DFT results

Task: estimate the TM result for Fe2Ru3Co4Ni [Pm] (remark: doubtful: it includes the strain energy of another functional's geometry).
Answer: mixing energy relative to Fe5Co4Ni and Ru5Co4Ni in the P4/m structure 77.00 meV atom⁻¹